Simulation summary

formula & space group & case & theory & remark & result & expt. \\
\hline
YPt2In & - & (010) film, about 9 Å thick (on the ordered crystal's own axes) & HSE06 & - & theoretical band-gap energy 0.00 eV & - \\
AgTlO2 & R-3m & - & r²SCAN+D4 & - & mean atomic volume 16.1 Å³/atom & - \\
HfSn2S5Se & #8 & - & HSE06+D3 & - & E_mix (ref. Hf3S5Se and Sn3S5Se, both Cm) 29.05 meV/atom & - \\
Ba2Nb5O9 & #123 & In at the Nb position (5-fold site), 1 in 10 & r2SCAN & - & unit-cell parameter a 4.205 Å; cell length c 12.21 Å; average of the 5 shortest interatomic distances from the doping site 2.183 Å; volume change per atom 0.953 % & - \\
InClBr2 & #5 & neutral Br-on-Cl antisite, 32-atom cell, from the pure elements & rVV10 & - & E_f 0.26 eV & - \\
AgAlSiO4 & I-4 & B substituting for Si, 1 in 5 & DD-PBE0 & - & theoretical maximum gap around the Fermi energy 3.703 eV; theoretical gap between the highest occupied and lowest unoccupied levels 1.314 eV; total magnetization of the cell 1 Bohr magnetons; highest spin moment of any atom 0.121 Bohr magnetons & - \\
TiMoSe2Te2 & #12 & - & vdW-DF2 & - & formation enthalpy -0.50 eV atom⁻¹ & - \\
chalcopyrite ZnGeAs2 & #122 & Ir at the Zn position, 1 in 8 & r²SCAN+rVV10 & doubtful & substitution energy 1.53 eV & - \\
HfPt4Se9Te & #156 & - & r²SCAN+D3(BJ)-ATM & - & average DOS within approximately ±0.4 eV of the Fermi level 0.205 states/eV per atom & - \\
ScAgTe2O8(010) surface & #65 & 7.1 Å film & MACE-MPA-0 (machine-learned potential) & - & surface energy γ 0.13 J/m² & - \\
Cs2CoSe2F & #164 & - & HSE06 & - & mean atomic volume 24.4 Å³/atom & - \\
ordered InP0.8As0.2(100) surface & #82 & 9.3 Å film & PET-OMat-S (machine-learned potential) & - & surface energy γ 0.70 J/m² & - \\
BaFeAl3 & #221 & Os at the Fe position, 1 in 7 & PET-OMat-S (machine-learned potential) & - & substitution energy -0.75 eV & - \\
Ca6ZnGa & #139 & - & PBEsol & - & average DOS within approximately ±0.2 eV of the Fermi level 0.760 states/eV per atom; polycrystalline shear modulus in the Voigt-Reuss-Hill approximation 17.25 GPa; Young's modulus (Voigt–Reuss–Hill average) 42.13 GPa; elastic stiffness coefficient c11 46.97 GPa; elastic stiffness coefficient c12 13.11 GPa; elastic stiffness coefficient c13 17.65 GPa & - \\
Zr2TaFe & - & (110) film, about 9 Å thick, with Ru for the outermost Fe & HSE06 & - & average DOS within approximately ±0.2 eV of the Fermi level 0.684 states/eV per atom & - \\
Hf3Ti2VN6 & #156 & neutral vacancy on the Ti sublattice (site 2 of 2), 48-atom cell & r2SCAN & - & average outward displacement of the defect's nearest neighbors 0.068 Å; maximum change in position of a host atom 0.231 Å & - \\
FeP4 & C2221 & (110) surface, 8.9 Å film & LDA & - & theoretical Eg (direct) 0.601 eV & bulk FeP4 (monoclinic, P21/c): band gap = 0.32 eV (300 K, thermal gap, twice the resistivity activation energy, resistivity vs temperature) \\
DyCuSi & #194 & - & HSE06 & - & total magnetic moment per atom 1.70 Bohr magnetons per atom & - \\
Sr4SeSI4 & #12 & - & PET-OMAD-S+D3(BJ) (machine-learned potential) & - & polycrystalline shear modulus in the Voigt-Reuss-Hill approximation 12.54 GPa; Young's modulus (Voigt–Reuss–Hill average) 32.14 GPa; frequency of the highest optical mode at Γ in the computed cell 205.6 cm^-1; E_mix (ref. Sr2SI2 and Sr2SeI2, both P-3m1) 1.859 meV/atom; Hill-averaged Poisson ratio 0.281 & - \\
rock-salt TiN & Fm-3m & Lu substituting for Ti, 1 in 16 & r2SCAN & - & average DOS within approximately ±0.4 eV of the Fermi level 0.384 states/eV per atom & - \\
ordered Ge1.5Si1.5N4 & #146 & Bi at the Ge position, 1 in 6 & N12 & - & total magnetization of the cell 1 Bohr magnetons; highest spin moment of any atom 0.237 Bohr magnetons & - \\
VPd5 & Cmmm & (100) surface, 7.7 Å film & r2SCAN & - & total magnetic moment per atom 0.26 Bohr magnetons per atom & - \\
α-MoO3 & - & Au at the Mo position, 25% Au & HSEsol & doubtful: the moment doesn't fit the electron count, so bands are partly filled on this k-mesh & theoretical gap between the highest occupied and lowest unoccupied levels 0.000 eV; total magnetization of the cell 1.5 Bohr magnetons; highest spin moment of any atom 0.860 Bohr magnetons & - \\
ordered Cs0.5Rb0.5Cd0.5Hg0.5Sb & #156 & neutral vacancy on the Rb sublattice, 24-atom cell, from the pure elements & r²SCAN+D3(BJ)-ATM & doubtful: it includes the strain energy of another functional's geometry & E_f 2.59 eV & - \\